Relaxed structures from a DFT study of the reaction Ir(acac)(CO)2* → Ir(CO)2* + acac* on Ir(211) precovered with 1.6 acac per nm²

They can include metastable forms and reference structures, such as a clean host or a free molecule. Learned potentials proposed many of the starting structures, and made any amorphous part.

A slab (C15H21Ir120O6), relaxed in rev-vdW-DF2 with the first 60 atoms held:
162
Lattice="13.643 0 0 -2.7286 13.3674 0 0 0 27.5" pbc="T T F"
Ir 6.822 0 6
Ir -0.273 1.337 6
Ir 6.276 2.674 6
Ir -0.819 4.01 6
Ir 5.73 5.347 6
Ir -1.364 6.684 6
Ir 5.184 8.02 6
Ir -1.91 9.357 6
Ir 4.639 10.694 6
Ir -2.456 12.031 6
Ir 2.183 0.446 6.788
Ir 8.732 1.782 6.788
Ir 1.637 3.119 6.788
Ir 8.186 4.456 6.788
Ir 1.091 5.792 6.788
Ir 7.64 7.129 6.788
Ir 0.546 8.466 6.788
Ir 7.094 9.803 6.788
Ir 0 11.139 6.788
Ir 6.549 12.476 6.788
Ir 11.187 0.891 7.575
Ir 4.093 2.228 7.575
Ir 10.642 3.565 7.575
Ir 3.547 4.901 7.575
Ir 10.096 6.238 7.575
Ir 3.002 7.575 7.575
Ir 9.55 8.912 7.575
Ir 2.456 10.248 7.575
Ir 9.004 11.585 7.575
Ir 1.91 12.922 7.575
Ir 0 0 8.363
Ir 6.549 1.337 8.363
Ir -0.546 2.674 8.363
Ir 6.003 4.01 8.363
Ir -1.091 5.347 8.363
Ir 5.457 6.684 8.363
Ir -1.637 8.02 8.363
Ir 4.912 9.357 8.363
Ir -2.183 10.694 8.363
Ir 4.366 12.031 8.363
Ir 9.004 0.446 9.151
Ir 1.91 1.782 9.151
Ir 8.459 3.119 9.151
Ir 1.364 4.456 9.151
Ir 7.913 5.792 9.151
Ir 0.819 7.129 9.151
Ir 7.367 8.466 9.151
Ir 0.273 9.803 9.151
Ir 6.822 11.139 9.151
Ir -0.273 12.476 9.151
Ir 4.366 0.891 9.938
Ir 10.914 2.228 9.938
Ir 3.82 3.565 9.938
Ir 10.369 4.901 9.938
Ir 3.274 6.238 9.938
Ir 9.823 7.575 9.938
Ir 2.729 8.912 9.938
Ir 9.277 10.248 9.938
Ir 2.183 11.585 9.938
Ir 8.732 12.922 9.938
Ir 13.344 1.327 10.722
Ir 6.25 2.66 10.715
Ir 12.795 4.002 10.717
Ir 5.704 5.345 10.713
Ir 12.255 6.685 10.713
Ir 5.158 8.02 10.716
Ir 11.71 9.358 10.724
Ir 4.607 10.692 10.722
Ir 11.166 12.029 10.725
Ir 4.066 13.362 10.725
Ir 1.611 3.109 11.444
Ir 1.059 5.793 11.449
Ir 7.618 7.13 11.45
Ir 2.164 0.433 11.473
Ir 8.705 1.776 11.457
Ir 8.147 4.447 11.453
Ir 0.516 8.481 11.486
Ir 7.06 9.797 11.459
Ir -0.023 11.126 11.503
Ir 6.52 12.466 11.457
Ir 11.193 0.887 12.265
Ir 4.103 2.233 12.302
Ir 10.646 3.594 12.293
Ir 3.546 4.899 12.255
Ir 10.094 6.24 12.261
Ir 3 7.573 12.295
Ir 9.563 8.91 12.305
Ir 2.457 10.216 12.313
Ir 9.021 11.546 12.31
Ir 1.914 12.912 12.278
Ir 0.003 0.005 13.14
Ir 6.54 1.334 13.142
Ir 13.09 2.675 13.141
Ir 6.001 4.002 13.112
Ir 12.549 5.344 13.133
Ir 5.475 6.683 13.112
Ir 11.995 8.011 13.109
Ir 4.911 9.364 13.127
Ir -2.185 10.71 13.116
Ir 4.361 12.028 13.143
Ir 8.97 0.437 13.777
Ir 1.884 1.827 13.756
Ir 8.456 3.118 13.781
Ir 1.315 4.452 13.756
Ir 7.869 5.768 13.753
Ir 0.765 7.117 13.764
Ir 7.31 8.477 13.764
Ir 0.249 9.78 13.845
Ir 6.8 11.143 13.784
Ir -0.296 12.506 13.888
Ir 4.321 0.924 14.533
Ir 10.818 2.174 14.503
Ir 3.213 6.222 14.537
Ir 9.719 7.539 14.549
Ir 8.622 12.927 14.506
Ir 3.735 3.587 14.552
Ir 10.268 4.873 14.578
Ir 2.711 8.871 14.554
Ir 9.205 10.24 14.569
Ir 2.139 11.564 14.551
O -0.177 9.644 15.93
C -0.03 12.747 16.048
O 3.327 0.594 16.223
H 6.226 5.912 16.218
H 0.735 0.164 16.443
O 4.209 4.224 16.392
C 4.123 5.582 16.383
C 1.04 11.649 16.36
O 10.528 5.515 16.462
C 10.44 6.873 16.461
H -1.1 7.265 16.493
C 2.781 6.179 16.586
C 9.082 7.469 16.56
O 9.115 9.882 16.643
H -1.899 11.764 16.607
H 5.313 7.364 16.722
O 2.745 8.586 16.656
C 5.384 6.271 16.831
H 8.317 6.725 16.817
C 0.392 10.403 16.756
C -1.357 12.705 16.786
H 2.031 5.449 16.922
H 11.541 8.637 17.026
C 11.64 7.546 17.054
C 8.856 8.771 17.19
H 1.687 12.045 17.161
C 2.677 7.479 17.258
H 5.587 6.008 17.886
H -1.18 12.833 17.871
H 11.753 7.205 18.101
C 0.27 10.065 18.212
H 7.156 8.58 18.45
H -0.004 9.015 18.358
C 8.232 8.809 18.552
C 2.51 7.48 18.748
H 1.204 10.304 18.736
H -0.518 10.701 18.651
H 1.517 7.078 19.011
H 8.332 9.807 18.994
H 3.249 6.805 19.207
H 8.663 8.042 19.212
H 2.615 8.488 19.162
